According to HSE06, Co2SrF6 in P-31m, #162 has a calculated band gap of 5.1 eV. According to r²SCAN, In6Cu23 in Fm-3m, #225 has a calculated band gap of 0.0 eV.